* clean CuO(111) surface, reaction Cu(acnac)2* + 2 H* (on O) → Cu vacancy holding 2 H + Cu(acnac)2(g) (acnac = 4-iminopent-2-en-2-olate) at a top Cu atom (originally bonded to 3 O), 1.39 nm² supercell: RPBE//r2SCAN+rVV10 (remark: not checked against measurements; a state may be metastable; another spin state is close in energy; includes a change of distant moments; its electronic state is in doubt; r2SCAN+rVV10 distorts this crystal's cell) desorption energy of the volatile etch product -0.80 eV
* amorphous multicomponent oxide with In, Ga and Zn cations in a mole ratio of 2:3:1, In atom (bonded to 6 O; 3.89 Å from the defect) at an O vacancy holding one H (charge +1; as H on metal; the missing O was bonded to 1 In, 1 Ga and 2 Zn; nearest metals Zn at 1.9 Å, Zn at 2.0 Å, Ga at 2.1 Å, In at 2.4 Å and In at 3.3 Å): LAK on r2SCAN geometries (remark: such values missed their lab check, which had only other elements; a learned potential made the glass) ¹¹⁵In C_Q 229 MHz
* amorphous GaZnO_x (Ga/Zn = 2/1), Ga atom (bonded to 4 O; 3.66 Å from the defect) at an O vacancy with two H 3.4 and 5.8 Å away (charge +2; as one H on metal and a hydroxyl; the missing O was bonded to 2 Ga and 1 Zn; the metals nearest to the vacant site are Ga at 1.7 Å, Ga at 2.0 Å, Zn at 2.2 Å, Ga at 3.3 Å and Zn at 3.4 Å): r2SCAN (remark: not checked against measurements; a learned potential made the glass; includes a lasting rearrangement of the glass; without the cell's charged background, about 0.2 eV higher per unit of positive charge; with the core hole its sign may differ) initial-state Ga 1s core-level binding energy shift relative to the Ga average in the defect-free film -0.08 eV, initial-state contribution to the Ga 1s binding energy shift, referenced to the same atom with no defect present -0.02 eV
* β-Si3N4(0001) with 6.0 NH2 and 6.0 NH per nm², reaction N-SiMe(NMe2)2* + NH3 → N-SiMe(NH2)(NMe2)* + HNMe2 (co-reactant's ligand exchange; following N-H* + SiMe(NMe2)3 → N-SiMe(NMe2)2* + HNMe2; the grafted Si is bonded to one NH of the surface), 1.50 nm² cell: rev-vdW-DF2//r2SCAN+rVV10 (remark: not checked against measurements) energy of adsorption of the unreacted species (exothermic taken as negative) -0.40 eV, ΔE_rxn (separated reactants → separated products) 0.03 eV, pre-desorption reaction energy E_rxn (vs. separated reactants) -0.30 eV, desorption energy E_des of the gaseous product 0.33 eV
* amorphous InZnO_x (In/Zn = 2/1), O atom (bonded to 3 In and 1 Zn; 2.92 Å from the defect) at an O vacancy holding one H (charge +1; as H on metal; the missing O was bonded to 3 In and 1 Zn; nearest metals Zn at 2.0 Å, In at 2.1 Å, In at 2.2 Å, In at 2.8 Å and In at 3.5 Å): HSE06 on r2SCAN geometries (remark: such values missed their lab check; a learned potential made the glass) ¹⁷O NMR quadrupolar coupling parameter C_Q -1.91 MHz
* a-SiO2 (4.1 OH/nm²), C atom (in C2H6NSi; bonded to 2 H, N and Si) of the adsorbed product of the step O-SiH(NMe2)2* → O-SiH(NMeCH2)* + HNMe2 (earlier: SiH(NMe2)3 binds at O-H and loses NMe2 as HNMe2), at a coverage of 0.69/nm²: HSE06 ΔSCF on r2SCAN+rVV10 geometries (remark: not checked against measurements; one small patch, and a learned potential made the glass; the surface is metastable, as it has a lower form; the product may have lower forms) chemical shift ΔEb of the C 1s core level relative to C with 3 H and one N as bonded neighbours in an isolated HSi(NMe2)3 molecule -0.27 eV
* HCl-modified H-Si(111) (originally one H on each top Si, 0.9 HCl/nm² added), recoil ejection of H from the surface, T = 0 K, cell area A = 1.15 nm², outward recoil ⊥ surface, outermost H bound to 1 surface Si: HSE06 on r2SCAN geometries (remark: the same calculation in r2SCAN missed its lab check on differences between elements' cohesive energies) energy cost of removing a neutral hydrogen atom with all atomic positions fixed 3.45 eV
* the gas-phase dissociation BMe2Ph → BMePh + CH3: B2GP-PLYP-D3(BJ)//ωB97X-D3(BJ) (remark: not checked against measurements) ΔE_diss(0 K) 4.33 eV
* an In vacancy near the interface of Al2O3 on In0.5Ga0.5As(110), 7.0 Å into the In0.5Ga0.5As from interface 2, the lower (110) face of In0.5Ga0.5As against Al2O3, at a site bonded to 4 As: r2SCAN (remark: one site in one model; one charge is only metastable; the same calculation in HSE06 missed its lab check) trap energy ET − EV for the -2/-3 transition, with respect to the In0.5Ga0.5As valence band 0.40 eV
* GaN, As_{N}–As_{N} center, charge +1, spin 1/2, about Cs symmetry, nucleus: Ga with 3 N at 1.92 Å and 1 As at 2.34 Å, 2.34 Å from the atom with the most spin, mean of 2 alike: DD-PBE0 on HSE06 geometries (remark: the isotropic part lacks core polarization) A_iso(⁶⁹Ga) 106 MHz, dipolar hyperfine coupling T(⁶⁹Ga) (A∥ = A_iso + 2T) 26.1 MHz
* the gas-phase reaction Hf(CH3)2Cp2 + Si(OH)(OSiH3)3 → Hf(CH3)2Cp(OH) + Si(OSiH3)3(cyclo[CHCHCHCHCH]), second reactant: a molecular model of a lone silanol; surface modeled: silica: ωB97X-D3(BJ) Hf-O bond length in the first product (bond formed by the reaction) 1.93 Å, MBO of the newly formed Hf–O bond in product 1 1.07, q_Hirshfeld(Hf) in product 1 0.66 e, length of the newly formed Si–C bond in the second product 1.87 Å, Mayer's bond order for the new silicon-carbon bond in the second-listed product 0.98, Hirshfeld net atomic charge on the silicon atom at the site of reaction in the second product 0.56 e
* Co (P6_3/mmc), pulled along [0001] under a steady isostatic pressure of 8 GPa, otherwise free to deform, stress and strain zeroed after pressurization: PBEsol (remark: past the first instability in PBEsol) [2-1-10] lateral strain at a longitudinal tensile strain of 12.5% -2.0 %, [2-1-10] lateral strain at a longitudinal tensile strain of 15% -2.3 %, [2-1-10] lateral strain at a longitudinal tensile strain of 17.5% -2.6 %, [2-1-10] lateral strain at a longitudinal tensile strain of 20% -2.8 %, [2-1-10] lateral strain at a longitudinal tensile strain of 22.5% -3.1 %, [2-1-10] lateral strain at a longitudinal tensile strain of 25% -3.3 %
* tetragonal rutile SnO2, Ga_{Sn}–Sb_{Sn} center, lowest-energy structure taken separately for each charge: DD-r2SCAN (remark: the supercell may bias an open shell's anisotropy; not checked against measurements) algebraically smallest eigenvalue of Pij, the elastic dipole tensor, in the +1 charge state with EF at the valence-band edge (positive if the crystal expands) -15.4 eV, second-largest principal value of the elastic dipole tensor Pij at q = +1 with the Fermi level at the valence band edge (positive sign for expansion) -11.3 eV, largest eigenvalue of the defect force-dipole tensor at charge +1, with the Fermi level at the valence band edge (positive when the defect expands the lattice) -0.8 eV
* alpha-Al2O3 (R-3c), Ta_{i} defect, total magnetic moment 2 μB for q = -1 and 1 μB for q = -2, metastable configuration at q = -2: HSE06 + one-dimensional multiphonon theory (remark: one charge is never the lowest (negative U); the spin is unsure; other routes probably dominate; such values missed their lab check badly, and real capture can be far faster) direct multiphonon-emission cross section for conduction-band electron capture at 300 K, q = -1 4.1e-19 cm², direct multiphonon-emission cross section for conduction-band electron capture at 150 K, q = -1 1.2e-19 cm², direct multiphonon-emission cross section for conduction-band electron capture at 450 K, q = -1 6.5e-19 cm², electron capture coefficient Cn at 300 K by direct multiphonon capture, initial charge state -1 7.7e-12 cm³/s, Ea of the electron capture cross section around 300 K, defect initially in charge state -1 0.04 eV
* protonolysis reaction SiH2I2(g) + PH3(g) → PH2SiHI2(g) + H2(g): PW6B95-D3(BJ)//ωB97X-D3(BJ) ΔH of reaction at 298 K -16.8 kJ/mol
* amorphous In-Ga oxide (In:Ga = 1:2), O atom (bonded to 2 In and 1 Ga; 3.77 Å from the defect) at interstitial H (charge +1; as a hydroxyl; nearest metals Ga at 2.4 Å, Ga at 2.5 Å, In at 2.5 Å, Ga at 2.6 Å and In at 2.8 Å): HSE06 on r2SCAN geometries (remark: such values missed their lab check; a learned potential made the glass) ¹⁷O NMR quadrupolar coupling parameter C_Q 4.37 MHz
* single W atom adsorbed on a pseudomorphic Ta bilayer on Mo(110): r2SCAN+rVV10 (remark: not checked against measurements; the added element's arrangement is assumed) minimum activation energy for surface diffusion by hopping 0.630 eV
* tetragonal BaTiO3 (001) (space group P4mm) grown on SrO-terminated SrRuO3(001) and capped by SrO-terminated SrVO3(001), in short circuit, 17 cation planes thick, ending in TiO2, cubic perovskite SrRuO3 and cubic perovskite SrVO3 strained to fit the film, abrupt single-domain model, polarized away from the top interface, reached by spontaneous reversal from the opposite polarity: r2SCAN+rVV10 (remark: not checked against measurements; sensitive to spin; a band edge is near the Fermi level in r2SCAN+rVV10, so carriers may spill into the film) D-field in the middle of the film 29.9 μC cm⁻²
* Ge(100)-(2×1) with every dimer capped by one OH and one H, the OH groups aligned on one side of the row, surface Ge atom (bonded to 3 Ge, and to I of the adsorbate; 1.7 Å below the adsorbate-free surface's top heavy atom) beside reacted SiH2I2 (split into H3IO2Si (with H2O2 from the slab, with no bond to the surface), H (on Ge) and I (on Ge)), at a coverage of 0.78/nm²: r2SCAN ΔSCF on r2SCAN+rVV10 geometries (remark: its lab check passed, but had no case like this; a 3p hole stands in for the 3d one; other products may be lower) Ge 3d5/2 core-level binding energy (CLBE, from the surface's pre-adsorption vacuum level, aligned to one measured peak) 34.34 eV, germanium 3d5/2 core-electron binding energy shift (ΔCEBE) from the same level in the substrate 0.49 eV, initial-state term of ΔEB(Ge 3d5/2) relative to the substrate line 0.40 eV, screening component of the substrate-referenced germanium 3d5/2 binding-energy shift 0.09 eV
* SiH on Rh(100), supercell area of 1.16 nm²: optB88-vdW//rev-vdW-DF2 (remark: a forced packing, past saturation) average formation energy per adsorbed species at 14.6 per square nanometre, relative to SiH4 and H2 in the gas phase -1.47 eV
* non-crystalline La2O3, reaction La-O + NH3 → La-NH2 + H-O of one molecule with one La-O bond, lowest value found among bonds of this type: r2SCAN+rVV10 (remark: this method missed its lab check on reaction energies; a learned potential made the glass; the search is unsure in glasses with a metal; the attacked bond doesn't fully break) ΔE_rxn (vs. free molecule + empty glass, negative = favourable) -0.95 eV
* a Si dangling bond (backed by two N and one O) near the interface of Si4O5N2 on Si(001), 4.1 Å into the amorphous Si4O5N2 from interface 1, total charge 0, reaction: Si-H + HCl → Si-Cl + H2: RPBE + transition-state theory with a kT/h prefactor (remark: one path at one site in one model; not checked against measurements) log10 kf (kf in s⁻¹, ZPE-corrected) at 125 °C 5.9, log10 kf (kf in s⁻¹, ZPE-corrected) at 400 °C 9.0, base-10 logarithm of the reverse rate constant (s⁻¹) including zero-point energy at 125 °C 2.0, base-10 logarithm of the reverse rate constant (s⁻¹) including zero-point energy at 400 °C 6.7
* AlN, Hf_{Al}–O_{N} center, charge state 0: r2SCAN Bader charge on a single N atom at 3.3 Å from the defect centre -2.41 e, avg. Bader charge (2 N sites, 3.5 Å from defect center) -2.40 e, avg. Bader charge (2 Al sites, 3.7 Å from defect center) 2.40 e
* reaction Al(Me-amd)(CH3)2* → Al(Me-amd)(CH3)* + CH3* on Al/Cu-terminated θ-CuAl2(101), Me-amd: N,N'-dimethylacetamidinate: rev-vdW-DF2 (remark: this method missed its lab check) intrinsic activation energy of the surface step, from the adsorbed reactant 0.25 eV, transition-state level on the energy profile, with the gas-phase reactant as zero -1.12 eV